Calculated properties

Formula  Space group  System  Functional  Remark  DOS near EF (about ±0.4 eV) [states/eV per atom]
ZrOs2  P63/mmc  neutral Zr-on-Os antisite (6-fold site), 36-atom cell  r2SCAN meta-GGA  -  0.901
Ti5MoIr6  Pm  neutral Ir-site vacancy (VIr) (site 4 of 6), 24-atom supercell  DFT (PBE)  -  0.735
AgCuAl  P3m1  neutral Ag-on-Al antisite (AgAl), 27-atom supercell  DFT-LDA  doubtful  0.335
SnGe7C4  Cm  Sb atom occupying a Ge lattice site (SbGe) (site 1 of 7), sublattice concentration 1/21  GFN1-xTB (tight binding)  -  0.064
W2Nb2AsP3  Fmm2  -  r2SCAN+SOC  -  0.374
Ta3W2Cr3N4  P4mm  C atom occupying a N lattice site (CN) (next to 5 Ta and 1 W), x_C = 12.5%  DFT (PBE)  -  0.382
PbHg2Sn2S5  I4/mmm  -  r2SCAN+rVV10  -  0.149
MoSeTe  Pmn21  -  MS2  -  0.286
TiNi2Al  Fm-3m  neutral Al vacancy, 32-atom cell  DFT (PBE)  -  0.809
Pt2GeSi  Pmc21  -  DFT (PBE)  -  0.248
Ta3Nb5N8  Pm  neutral N-site vacancy (VN) (site 2 of 4), 32-atom supercell  r2SCAN meta-GGA  -  0.232
MgAlB4  Immm  Ga substituting for Al, 1 in 4  DFT (PBEsol)  -  0.151
ThRu3B2  P6/mmm  -  r2SCAN meta-GGA  -  0.642
MgAl3B8  P6/mmm  C atom occupying a B lattice site (CB) (site 2 of 2), x_C = 12.5%  r2SCAN meta-GGA  -  0.127
In5P3Bi2  I-4m2  Si atom occupying an In lattice site (SiIn) (site 3 of 3), x_Si = 20%  rVV10  -  0.145
TiTaSi4  F222  neutral Ti-site vacancy (VTi), 36-atom supercell  DFT (PBE)  -  0.314
Pb3C2Ge  P3m1  B substituting for C (site 2 of 2), 12.5% B  r2SCAN meta-GGA  -  0.177
LuPtIn  P-62m  -  DFT (PBE)  -  0.569
HfTi4N5  R-3m  C atom occupying a N lattice site (CN) (site 2 of 3), sublattice concentration 1/20  DFT (PBEsol)  -  0.376
TaMo2C3  P-6m2  -  DFT (PBE)  -  0.402
TiMoIr3Co3  Pm  -  r2SCAN meta-GGA  -  0.715
Sb4As3Br3  P-1  -  r2SCAN+D4  -  0.167
WMoGeSi3  P4mm  neutral Si-on-Ge antisite (SiGe), 24-atom supercell  r2SCAN meta-GGA  -  0.112
Ag2Al5  R-3m  -  r2SCAN meta-GGA  -  0.329